{"formula": "Co₄PtPd₂Ni₃", "sg": "P4mm", "xc": "PET-OMat-S (machine-learned potential)", "volume [Å³/atom]": 12}
{"formula": "C₁₂H₁₂S₄", "sg": "P2₁/c", "case": "at 4 GPa", "xc": "HSE06+D3(BJ)", "remark": "doubtful: the cell isn't fully relaxed", "calculated band gap [eV]": 1.9}
{"formula": "Ac₂CrAlO₆", "sg": "P4/mmm", "xc": "PBEsol", "remark": "not the ground state", "bulk modulus [GPa]": 199}
{"formula": "Ta3W3Mo2", "sg": "Immm", "case": "+2.4% uniaxial strain along [001]", "xc": "EAM (force field)", "energy relative to the unstrained cell [meV/atom]": 8.543, "uniaxial stress, positive in tension [GPa]": 6.960}
{"formula": "NbCrSi₃C₅", "sg": "P3m1", "xc": "r²SCAN", "net magnetic moment [μB/atom]": 0.2}
{"formula": "TiVCr", "sg": "Imma", "xc": "OFR2", "remark": "doubtful: it includes the strain energy of another functional's geometry", "formation energy [eV/atom]": 0.2}
{"formula": "Sr3NiN2O", "sg": "P4/mmm", "case": "+1.5% biaxial strain in the (001) plane", "xc": "HSE06", "largest spin moment on one atom [μB]": 1.220}
{"formula": "Mg₄CdZnS₆", "sg": "P2/m", "case": "at 2 GPa", "xc": "HSE06", "longest distance from Mg to its first shell of neighbours [Å]": 2.615, "change in volume [%]": -2.292}
{"formula": "Pd2PtNi3", "sg": "R-3m", "xc": "EAM (force field)", "remark": "without LO-TO splitting", "highest zone-center phonon frequency [cm-1]": 269}
{"formula": "Na₂MnF₆", "sg": "P-31m", "case": "ferromagnetic (0001) sheets with alternating magnetization", "xc": "HSE06", "volume [Å³/atom]": 13}
{"formula": "SiI3At", "sg": "Pmn21", "xc": "revTPSS", "hole mass (harmonic mean over directions) [m_e]": 1.289}
{"formula": "NOClF₄", "sg": "I4cm", "case": "at 0.5 GPa", "xc": "rev-vdW-DF2", "calculated smallest direct gap [eV]": 1.895}
{"formula": "LaCuIn", "sg": "P63/mmc", "xc": "PET-MAD-S 1.6 (machine-learned potential)", "bulk modulus [GPa]": 65}
{"formula": "CaIn₂Te₄", "sg": "I422", "case": "biaxial ε_∥ = -1.5%, (001) plane", "xc": "HSEsol", "calculated band gap [eV]": 1.4}
{"formula": "TaTiCo₁₀", "sg": "Pmmm", "xc": "PBEsol", "formation energy [eV/atom]": -0.1}
{"formula": "ordered Hg₀.₅Zn₀.₅Se", "sg": "Pm", "xc": "r²SCAN", "remark": "doubtful: it includes the strain energy of another functional's geometry", "energy relative to the Cm order with 58% unlike pairs [meV/atom]": 4.069}